Q: What does DD-r²SCAN give for Tc on the Al site (Tc_Al) in alpha-Al2O3 in R-3c, rhombohedral (total magnetic moment 3 μB for q = +1 and 2 μB for q = 0) (remark: such values missed their lab check)?
A: The emission linewidth at 0 K for electron capture by the +1 charge state is 0.75 eV and the photoluminescence linewidth at 0 K for recombination of a valence-band hole with the defect in charge state 0 is 0.75 eV.

Q: What does HISS give for the complex formed by H in an interstitial position and a N vacancy (H_i–V_N) in β-Si3N4 (at the N site with 3 Si neighbors (average distance 1.74 Å), spin moment 0 μB in the -2 charge state and 1 μB in the -3 charge state) (remark: such values missed their lab check)?
A: The photoluminescence linewidth at 0 K for recombination of a valence-band hole with the defect in charge state -3 is 0.66 eV.

Task: estimate the HISS result for P on N's site next to interstitial Ga in wurtzite GaN in P63mc (net spin 1 μB at charge +2 and 0 μB at charge +1) (remark: one charge is never the lowest (negative U); such values missed their lab check).
Answer: emission linewidth at 0 K for electron capture by the +2 charge state 0.38 eV and photoluminescence linewidth at 0 K for recombination of a valence-band hole with the defect in charge state +1 0.41 eV

Task: estimate the HISS result for C in an interstitial position (C_i) in Si (total magnetic moment 1 μB for q = +1 and 0 μB for q = 0) (remark: such values missed their lab check).
Answer: emission linewidth at 0 K for electron capture by the +1 charge state 0.17 eV and photoluminescence linewidth at 0 K for recombination of a valence-band hole with the defect in charge state 0 0.16 eV

Q: What does DD-r²SCAN give for vanadium (V, which isn't a vacancy) on Si's site next to a vacancy of C in 4H-SiC in P63mc (on the hexagonal site of C and the hexagonal site of Si, net spin 0 μB at charge -1 and 1 μB at charge -2, in a metastable form at charge -2) (remark: such values missed their lab check)?
A: The photoluminescence linewidth at 0 K for recombination of a valence-band hole with the defect in charge state -2 is 0.36 eV.

Q: What does r2SCAN give for F on the O site (F_O) in cubic Y2O3 in Ia-3, cubic (total spin moment of 1 μB in the 0 charge state and 0 μB in the -1 charge state, with a metastable structure in the 0 charge state) (remark: it has rearranged away from the named sites; the host also self-traps holes; such values missed their lab check)?
A: The photoluminescence linewidth at 0 K for recombination of a valence-band hole with the defect in charge state -1 is 0.46 eV.

Task: estimate the HISS result for C on the O site (C_O) in hexagonal La2O3 (total magnetic moment 2 μB for q = +2 and 1 μB for q = +1) (remark: one charge is never the lowest (negative U); such values missed their lab check).
Answer: emission linewidth at 0 K for electron capture by the +2 charge state 0.46 eV

Task: estimate the r2SCAN result for the nitrogen-vacancy (NV) center (V_C–N_C) in cubic C in Fd-3m, cubic (total magnetic moment 0 μB for q = +1 and 1 μB for q = 0) (remark: may be a broken-symmetry spin state; such values missed their lab check).
Answer: emission linewidth at 0 K for electron capture by the +1 charge state 0.24 eV and photoluminescence linewidth at 0 K for recombination of a valence-band hole with the defect in charge state 0 0.23 eV

Task: estimate the DD-r²SCAN result for Cu on Sn's site in rutile SnO2 in P42/mnm (net spin 2 μB at charge -1 and 1 μB at charge -2) (remark: such values missed their lab check).
Answer: photoluminescence linewidth at 0 K for recombination of a valence-band hole with the defect in charge state -2 0.53 eV

Q: What does HISS give for Hf on In's site next to a vacancy of O in bixbyite In2O3 in Ia-3 (on the In site with 6 O neighbours at a mean 2.19 Å, net spin 1 μB at charge +2 and 0 μB at charge +1) (remark: the pair isn't bound at some charges; the host also self-traps holes; such values missed their lab check)?
A: The photoluminescence linewidth at 0 K for recombination of a valence-band hole with the defect in charge state +1 is 0.44 eV.

Q: What does DD-r²SCAN give for an Al interstitial (Al_i) in AlN (total spin moment of 1 μB in the 0 charge state and 0 μB in the -1 charge state, with a metastable structure in the 0 charge state) (remark: such values missed their lab check)?
A: The photoluminescence linewidth at 0 K for recombination of a valence-band hole with the defect in charge state -1 is 0.41 eV.

Task: estimate the DD-r²SCAN result for the complex formed by an As vacancy and Si on the As site (V_As–Si_As) in GaAs (total magnetic moment 0 μB for q = +2 and 1 μB for q = +1) (remark: one charge is never the lowest (negative U); such values missed their lab check).
Answer: emission linewidth at 0 K for electron capture by the +2 charge state 0.11 eV

Q: What does HSE06 give for the complex formed by H in an interstitial position and W on the Hf site (H_i–W_Hf) in monoclinic HfO2 in P21/c, monoclinic (total spin moment of 2 μB in the -1 charge state and 1 μB in the -2 charge state, with a metastable structure in the -2 charge state) (remark: the host also self-traps holes; such values missed their lab check)?
A: The photoluminescence linewidth at 0 K for recombination of a valence-band hole with the defect in charge state -2 is 0.51 eV.

Task: estimate the HISS result for C on O's site in monoclinic ZrO2 in P21/c (on the O site with 3 Zr neighbours at a mean 2.09 Å, net spin 2 μB at charge +2 and 1 μB at charge +1, in a metastable form at charge +2) (remark: one charge is never the lowest (negative U); such values missed their lab check).
Answer: emission linewidth at 0 K for electron capture by the +2 charge state 0.53 eV

Task: estimate the HISS result for Co on Ga's site in β-Ga2O3 in C2/m (on the Ga site with 6 O neighbours at a mean 2.00 Å, net spin 2 μB at charge 0 and 3 μB at charge -1, in a metastable form at charge 0) (remark: a lower electronic state was found; such values missed their lab check).
Answer: emission linewidth at 0 K for electron capture by the 0 charge state 0.66 eV

Q: What does HISS give for F in an interstitial position (F_i) in α-quartz SiO2 (total magnetic moment 1 μB for q = 0 and 0 μB for q = -1) (remark: such values missed their lab check)?
A: The emission linewidth at 0 K for electron capture by the 0 charge state is 0.65 eV.

Task: estimate the DD-r²SCAN result for N on the O site (N_O) in tetragonal HfSiO4 in I41/amd, tetragonal (total magnetic moment 1 μB for q = 0 and 0 μB for q = -1) (remark: such values missed their lab check).
Answer: emission linewidth at 0 K for electron capture by the 0 charge state 0.58 eV and photoluminescence linewidth at 0 K for recombination of a valence-band hole with the defect in charge state -1 0.60 eV